DFT results

crystal & symmetry & system & method & result & measured \\
\hline
MnBaGe & Amm2 & - & r2SCAN meta-GGA & volumetric mass density 5.35 g/cm3; energy above the convex hull of competing phases 79 meV/atom; crystal binding energy relative to isolated atoms 3.51 eV per atom; Fermi-level density of states 0.29 per eV per atom & - \\
EuGdCuTe3 & Cmcm & - & DFT (PBE) & volumetric mass density 7.02 g/cm3; energy above the convex hull of competing phases -17 meV/atom; crystal binding energy relative to isolated atoms 3.93 eV per atom & - \\
MnBeF$_{4}$ & I4$_{1}$/amd & - & r2SCAN meta-GGA & volumetric mass density 3.63 g/cm3; energy above the convex hull of competing phases 1 meV/atom; crystal binding energy relative to isolated atoms 4.95 eV per atom & - \\
ThGeO$_{4}$ & I4$_{1}$/a & - & DFT (PBE) & volumetric mass density 7.83 g/cm3; energy above the convex hull of competing phases 24 meV/atom; crystal binding energy relative to isolated atoms 6.50 eV per atom & density 8.05 g/cm³ (scheelite (α), X-ray density) \\
V2O5 & Fdd2 & - & r2SCAN meta-GGA & volumetric mass density 2.23 g/cm3; energy above the convex hull of competing phases 40 meV/atom; crystal binding energy relative to isolated atoms 5.79 eV per atom & V2O5 (Pmmn): cohesive energy 5.6292 eV per atom (0 K); V2O5 (rhombic, Pmmn): density 3.357 g/cm³ (291 K) \\
ScGdGe & I4/mmm & - & r2SCAN meta-GGA & volumetric mass density 6.45 g/cm3; energy above the convex hull of competing phases -47 meV/atom; crystal binding energy relative to isolated atoms 4.82 eV per atom; Fermi-level density of states 0.44 per eV per atom & - \\
FeMnKO$_{4}$ & P1 & - & r2SCAN+U & volumetric mass density 3.76 g/cm3; energy above the convex hull of competing phases -12 meV/atom & - \\
AgNaC$_{2}$ & P4/mmm & - & r2SCAN meta-GGA & volumetric mass density 3.50 g/cm3; energy above the convex hull of competing phases 395 meV/atom; crystal binding energy relative to isolated atoms 4.43 eV per atom & - \\
YNaCs$_{2}$I$_{6}$ & Fm$\bar{3}$m & - & r2SCAN+rVV10 & volumetric mass density 4.26 g/cm3; energy above the convex hull of competing phases 10 meV/atom; crystal binding energy relative to isolated atoms 3.26 eV per atom & - \\
fcc YH$_{2}$ & - & - & r2SCAN meta-GGA & volumetric mass density 4.29 g/cm3; crystal binding energy relative to isolated atoms 3.73 eV per atom; Fermi-level density of states 0.216 per eV per atom & density 4.3 g/cm³ \\
GaNiLu & P$\bar{6}$2m & - & r2SCAN meta-GGA & volumetric mass density 10.08 g/cm3; energy above the convex hull of competing phases 24 meV/atom; crystal binding energy relative to isolated atoms 4.59 eV per atom; Fermi-level density of states 0.68 per eV per atom & - \\
PbLuCuSe3 & Cmcm & - & r2SCAN+rVV10 & volumetric mass density 8.18 g/cm3; energy above the convex hull of competing phases -12 meV/atom; crystal binding energy relative to isolated atoms 4.47 eV per atom & PbLuCuSe3 (orthorhombic): density 8.09 g/cm³ (calculated from X-ray cell) \\
NiUSi$_{3}$ & Cmmm & nonmagnetic calculation & r2SCAN meta-GGA & volumetric mass density 8.02 g/cm3; crystal binding energy relative to isolated atoms 5.21 eV per atom; Fermi-level density of states 0.821 per eV per atom & - \\
La3Te4 & C2/m & - & r2SCAN meta-GGA & volumetric mass density 5.59 g/cm3; energy above the convex hull of competing phases 28 meV/atom; crystal binding energy relative to isolated atoms 4.83 eV per atom; Fermi-level density of states 0.39 per eV per atom & - \\
CuGdF$_{6}$ & I4/m & - & r2SCAN meta-GGA & volumetric mass density 4.27 g/cm3; crystal binding energy relative to isolated atoms 4.60 eV per atom & - \\
CoBe & Pm-3m & - & r2SCAN meta-GGA & volumetric mass density 6.62 g/cm3; crystal binding energy relative to isolated atoms 4.44 eV per atom; Fermi-level density of states 0.85 per eV per atom & density 6.307 g/cm³ (X-ray density) \\
Mg$_{2}$Ca & Fd$\bar{3}$m & - & r2SCAN meta-GGA & volumetric mass density 1.73 g/cm3; energy above the convex hull of competing phases -50 meV/atom; crystal binding energy relative to isolated atoms 1.96 eV per atom; Fermi-level density of states 0.60 per eV per atom & - \\
Mn$_{2}$CoF$_{6}$ & P$\bar{3}$1m & - & r2SCAN+U & volumetric mass density 4.25 g/cm3; energy above the convex hull of competing phases 46 meV/atom & - \\
RhMgLiCl$_{6}$ & P2/c & - & r2SCAN meta-GGA & volumetric mass density 2.88 g/cm3; energy above the convex hull of competing phases 19 meV/atom; crystal binding energy relative to isolated atoms 3.40 eV per atom & - \\
FeCuSe$_{2}$ & P$\bar{4}$2m & - & r2SCAN meta-GGA & volumetric mass density 5.37 g/cm3; crystal binding energy relative to isolated atoms 3.79 eV per atom & FeCuSe2 (eskebornite, Pm-3m): density 5.44 g/cm³ (calculated from X-ray cell) \\
RuNiF$_{6}$ & R$\bar{3}$ & - & r2SCAN+rVV10 & volumetric mass density 4.91 g/cm3; energy above the convex hull of competing phases -40 meV/atom; crystal binding energy relative to isolated atoms 4.23 eV per atom & - \\
K2HfO3 & Immm & - & r2SCAN meta-GGA & volumetric mass density 5.73 g/cm3; energy above the convex hull of competing phases 156 meV/atom; crystal binding energy relative to isolated atoms 5.33 eV per atom & - \\
johachidolite (AlCaB$_{3}$O$_{7}$) & - & - & r2SCAN meta-GGA & volumetric mass density 3.45 g/cm3; energy above the convex hull of competing phases -5 meV/atom; crystal binding energy relative to isolated atoms 6.63 eV per atom & density 3.44 g/cm³ (johachidolite, calculated from X-ray cell) \\
ZnCa$_{2}$Li & Amm2 & - & r2SCAN meta-GGA & volumetric mass density 2.22 g/cm3; energy above the convex hull of competing phases 36 meV/atom; crystal binding energy relative to isolated atoms 1.91 eV per atom; Fermi-level density of states 0.71 per eV per atom & - \\
PtTi$_{2}$Sc$_{2}$B$_{5}$ & Cmcm & - & r2SCAN meta-GGA & volumetric mass density 6.37 g/cm3; energy above the convex hull of competing phases 72 meV/atom; crystal binding energy relative to isolated atoms 6.43 eV per atom; Fermi-level density of states 0.22 per eV per atom & - \\
WNiCa$_{2}$O$_{6}$ & P2$_{1}$/c & - & r2SCAN+U & volumetric mass density 6.05 g/cm3; energy above the convex hull of competing phases -3 meV/atom & - \\
RhCuTeSe$_{3}$ & Pm & - & r2SCAN meta-GGA & volumetric mass density 7.09 g/cm3; energy above the convex hull of competing phases 36 meV/atom; crystal binding energy relative to isolated atoms 3.49 eV per atom; Fermi-level density of states 0.27 per eV per atom & - \\
B2 GaCo & - & - & r2SCAN meta-GGA & volumetric mass density 9.17 g/cm3; energy above the convex hull of competing phases -13 meV/atom; crystal binding energy relative to isolated atoms 3.97 eV per atom; Fermi-level density of states 0.31 per eV per atom & - \\
V$_{4}$LiO$_{5}$ & I4/m & - & r2SCAN+U & volumetric mass density 5.08 g/cm3; Fermi-level density of states 0.404 per eV per atom & - \\
MgBF$_{4}$Br & C2/c & - & r2SCAN meta-GGA & volumetric mass density 2.96 g/cm3; crystal binding energy relative to isolated atoms 4.75 eV per atom & - \\
PtCu$_{3}$KO$_{6}$ & R$\bar{3}$m & - & r2SCAN meta-GGA & volumetric mass density 4.50 g/cm3; energy above the convex hull of competing phases 18 meV/atom; crystal binding energy relative to isolated atoms 4.06 eV per atom; Fermi-level density of states 0.18 per eV per atom & - \\
GaFe$_{2}$F$_{3}$ & C2 & - & r2SCAN+U & volumetric mass density 3.93 g/cm3 & - \\